- InGeSe (R-3m): G0W0 from r²SCAN (with r²SCAN's spin-orbit coupling added) calculated minimum direct band gap (G0W0+SOC) 0.78 eV, calculated minimum direct gap minus fundamental gap from G0W0 with spin-orbit coupling 0.00 eV
- WMoO6 (Amm2): G0W0 from r²SCAN (with r²SCAN's spin-orbit coupling added) calculated minimum direct band gap (G0W0+SOC) 3.07 eV, calculated minimum direct gap minus fundamental gap from G0W0 with spin-orbit coupling 0.14 eV
- La₂PbSe₄ (#122): G0W0 from r²SCAN (with r²SCAN's spin-orbit coupling added) calculated minimum direct band gap (G0W0+SOC) 2.24 eV, calculated minimum direct gap minus fundamental gap from G0W0 with spin-orbit coupling 0.00 eV
- Ni₇CdC₃₂O₃₂ (#146): G0W0 from r²SCAN (with r²SCAN's spin-orbit coupling added) calculated minimum direct band gap (G0W0+SOC) 4.30 eV, calculated minimum direct gap minus fundamental gap from G0W0 with spin-orbit coupling 0.00 eV
- Ba2Hf7O16 (R-3): G0W0 from r²SCAN (with r²SCAN's spin-orbit coupling added) calculated minimum direct band gap (G0W0+SOC) 6.37 eV, calculated minimum direct gap minus fundamental gap from G0W0 with spin-orbit coupling 0.26 eV
- pyroxene-type GaBiO₃: G0W0 from r²SCAN (with r²SCAN's spin-orbit coupling added) calculated minimum direct band gap (G0W0+SOC) 3.38 eV, calculated minimum direct gap minus fundamental gap from G0W0 with spin-orbit coupling 0.08 eV
- AlSiCN (#156): G0W0 from r²SCAN calculated minimum direct band gap (G0W0+SOC) 5.88 eV, calculated minimum direct gap minus fundamental gap from G0W0 with spin-orbit coupling 0.96 eV
- zinc-blende Ge₀.₅Si₀.₅ (#216): G0W0 from r²SCAN (with r²SCAN's spin-orbit coupling added) calculated minimum direct band gap (G0W0+SOC) 2.56 eV, calculated minimum direct gap minus fundamental gap from G0W0 with spin-orbit coupling 1.36 eV
- ordered CdTe₀.₂₅Se₀.₇₅ (#121): G0W0 from r²SCAN (with r²SCAN's spin-orbit coupling added) calculated minimum direct band gap (G0W0+SOC) 1.50 eV, calculated minimum direct gap minus fundamental gap from G0W0 with spin-orbit coupling 0.00 eV
- InCdSbTe (#160): G0W0 from r²SCAN (with r²SCAN's spin-orbit coupling added) calculated minimum direct band gap (G0W0+SOC) 0.57 eV, calculated minimum direct gap minus fundamental gap from G0W0 with spin-orbit coupling 0.00 eV
- Nb₃Sr₂CsO₁₀ (#123): G0W0 from r²SCAN (with r²SCAN's spin-orbit coupling added) calculated minimum direct band gap (G0W0+SOC) 3.78 eV, calculated minimum direct gap minus fundamental gap from G0W0 with spin-orbit coupling 0.50 eV
- double perovskite YBa₂SbO₆: G0W0 from r²SCAN (with r²SCAN's spin-orbit coupling added) calculated minimum direct band gap (G0W0+SOC) 6.35 eV, calculated minimum direct gap minus fundamental gap from G0W0 with spin-orbit coupling 0.00 eV
- cubic Na₃SbSe₄ (#217): G0W0 from r²SCAN (with r²SCAN's spin-orbit coupling added) calculated minimum direct band gap (G0W0+SOC) 2.57 eV, calculated minimum direct gap minus fundamental gap from G0W0 with spin-orbit coupling 0.00 eV
- ordered Cd₀.₂₅Zn₀.₇₅Te (#115): G0W0 from r²SCAN (with r²SCAN's spin-orbit coupling added) calculated minimum direct band gap (G0W0+SOC) 2.00 eV, calculated minimum direct gap minus fundamental gap from G0W0 with spin-orbit coupling 0.00 eV
- KSbClF₃ (#61): G0W0 from r²SCAN (with r²SCAN's spin-orbit coupling added) calculated minimum direct band gap (G0W0+SOC) 7.42 eV, calculated minimum direct gap minus fundamental gap from G0W0 with spin-orbit coupling 0.03 eV
- Zn3MoN4 (Pmn21): G0W0 from r²SCAN (with r²SCAN's spin-orbit coupling added) calculated minimum direct band gap (G0W0+SOC) 3.57 eV, calculated minimum direct gap minus fundamental gap from G0W0 with spin-orbit coupling 0.24 eV